{"compound": "Sr2ZrRuO6", "space_group": "P4/mmm", "method": "r²SCAN+rVV10", "remark": "not the ground state; doubtful", "density of electronic states g(E) within roughly 0.2 eV on either side of the Fermi level [states/eV per atom]": 0.184, "largest on-site spin moment [μB]": 1.483}
{"compound": "SnZrSe2Te2", "system": "two-dimensional (2D) nanosheet", "method": "PBEsol", "remark": "doubtful", "density of electronic states g(E) within roughly 0.2 eV on either side of the Fermi level [states/eV per atom]": 0.293}